DFT results

Task: estimate the r2SCAN + transition-state theory with a kT/h prefactor result for near-interface oxygen vacancy in a-SiO₂/a-InGaZnO₄, structural model 2 (1.8 Å into the amorphous SiO2 from interface 1, total charge +1, reaction: among the atoms of Si-H-Si, a step that breaks In-O, In-O, Zn-O, O-Si and Si-H and forms In-O, In-O, Si-Si and O-H) (remark: one path at one site in one model; a more direct path may be much lower; more than one step, with one saddle converged; the products have a lower arrangement; not checked against measurements).
Answer: base-10 logarithm of the reverse rate constant (s⁻¹) including zero-point energy at 125 °C -6.9 and base-10 logarithm of the reverse rate constant (s⁻¹) including zero-point energy at 400 °C 1.4

Task: estimate the r2SCAN + transition-state theory with a kT/h prefactor result for threefold-coordinated Si atom bonded to two Si and one O, close to the SiO₂/Si(001) interface (1.2 Å into the Si from interface 1, total charge +1, reaction: Si-H → bare Si + H in a nearby bond) (remark: one path at one site in one model; the same calculation in HSE06 missed its lab check).
Answer: base-10 logarithm of the reverse rate constant (s⁻¹) including zero-point energy at 125 °C 8.0 and base-10 logarithm of the reverse rate constant (s⁻¹) including zero-point energy at 400 °C 10.3